Computed values

- In₄Al₃AsSb₆ (P1, #1), neutral antimony vacancy (site 2 of 6), 28-atom host supercell: BEEF-vdW calculated energy gap between occupied and unoccupied states 0.000 eV